Within MACE-MPA-0 (machine-learned potential), Si3N in P6_322 (remark: without LO-TO splitting) is found to have a highest-frequency Γ mode without LO–TO splitting of 331 cm^-1.
Within r²SCAN+D3(BJ), TiAs2O6H2 in P-3 (at the lattice parameters of TiAs2O6F2) (remark: without LO-TO splitting) is found to have a highest-frequency Γ mode without LO–TO splitting of 2249 cm^-1.
La2Rh in R-3m (-2.4% biaxial strain in the (0001) plane) was studied in DFT (PBEsol) (remark: without LO-TO splitting), where its highest-frequency Γ mode without LO–TO splitting equals 131 cm^-1.
Within r2SCAN meta-GGA, Cs2KInBr4 in P2/m (remark: without LO-TO splitting) is found to have a highest-frequency Γ mode without LO–TO splitting of 112 cm^-1.
ordered MgS0.5Se0.5 in R-3m (pressure: 10 GPa) was studied in r2SCAN meta-GGA (remark: without LO-TO splitting), where its highest-frequency Γ mode without LO–TO splitting equals 389 cm^-1.
Cs3RbAu2As2 in Pm was studied in r2SCAN meta-GGA (remark: without LO-TO splitting), where its highest-frequency Γ mode without LO–TO splitting equals 202 cm^-1.
Within HSE06 hybrid DFT, VPd2 in Immm (-2.4% uniaxial strain along [001]) (remark: without LO-TO splitting) is found to have a highest-frequency Γ mode without LO–TO splitting of 233 cm^-1.
MgAgCl3 in R-3 was studied in r2SCAN meta-GGA (remark: without LO-TO splitting), where its highest-frequency Γ mode without LO–TO splitting equals 292 cm^-1.
Within PET-OMat-S (machine-learned potential), Nb2InC MAX phase (remark: without LO-TO splitting) is found to have a highest-frequency Γ mode without LO–TO splitting of 622 cm^-1.
PbCd2S2Se in Cmc2_1 was studied in DFT (PBEsol) (remark: without LO-TO splitting), where its highest-frequency Γ mode without LO–TO splitting equals 289 cm^-1.
YVS4 in I4_1/amd was studied in DFT (PBEsol) (remark: without LO-TO splitting), where its highest-frequency Γ mode without LO–TO splitting equals 515 cm^-1.
ZrTe in P4/nmm was studied in r2SCAN meta-GGA (remark: without LO-TO splitting), where its highest-frequency Γ mode without LO–TO splitting equals 200 cm^-1.
Within r2SCAN meta-GGA, Ca8N2P2TeSe in Amm2 (remark: without LO-TO splitting) is found to have a highest-frequency Γ mode without LO–TO splitting of 517 cm^-1.
Within MACE-MPA-0 (machine-learned potential), SrMgS2O8 in R-3 (-1.5% biaxial strain in the (0001) plane) (remark: without LO-TO splitting) is found to have a highest-frequency Γ mode without LO–TO splitting of 1115 cm^-1.
Within MACE-MPA-0 (machine-learned potential), Al2NiSi in P6_3/mmc (remark: without LO-TO splitting) is found to have a highest-frequency Γ mode without LO–TO splitting of 359 cm^-1.
cubic perovskite SrSiO3 (pressure: 5 GPa) was studied in r²SCAN+D4 (remark: without LO-TO splitting), where its highest-frequency Γ mode without LO–TO splitting equals 668 cm^-1.